{"formula": "ThLa2H6", "sg": "I4/mmm", "xc": "r²SCAN", "compression modulus [GPa]": 74}
{"formula": "Rh2Sm2Na", "sg": "Immm", "xc": "the free ion's multiplets", "effective paramagnetic moment μ_eff of the isolated f-electron ion at room temperature [μB]": 1.6}